First-principles data

polar orthorhombic (Pca21) Hf₀.₂₅Zr₀.₇₅O₂ with Gd on 12.5% of the cation sites and compensating vacancies on 3.12% of the O sites, stress-free, one quasi-random Zr21Hf7Gd4O62 cell | DFT (PBEsol) (remark: not checked against measurements; the polar phase is strongly distorted; a more distorted form of the stress-free polar phase is lower) | unit-cell dimension a 5.238 Å | lattice constant b 5.114 Å | lattice constant c 5.117 Å